DFT results

Calculations on the reaction AlMe3 → AlMe2* + Me* (dissociative adsorption) on bare InP(110) (1.47 nm² cell) with transition-state theory on r²SCAN+rVV10 (remark: this method missed its lab check on barriers) yield a common logarithm of the rate constant in s⁻¹ for the adsorbed reactant to cross the barrier at 100 °C of 6.9, a common logarithm of the rate constant in s⁻¹ for the adsorbed reactant to cross the barrier at 200 °C of 8.3, a common logarithm of the rate constant in s⁻¹ for the adsorbed reactant to cross the barrier at 300 °C of 9.1 and a common logarithm of the rate constant in s⁻¹ for the adsorbed reactant to cross the barrier at 400 °C of 9.7. Calculations on the reaction SiH(NMe2)3 → SiH(NMe2)2* + NMe2* (dissociative adsorption) on bare (101) surface of anatase TiO$_{2}$ (1.16 nm² cell) with transition-state theory on rev-vdW-DF2//r²SCAN+rVV10 (remark: r2SCAN+rVV10 missed its lab check on barriers) yield a lg(k/s⁻¹) for passage over the barrier from the adsorbed state at 100 °C of 2.8, a lg(k/s⁻¹) for passage over the barrier from the adsorbed state at 200 °C of 4.8, a lg(k/s⁻¹) for passage over the barrier from the adsorbed state at 300 °C of 6.1 and a lg(k/s⁻¹) for passage over the barrier from the adsorbed state at 400 °C of 7.1.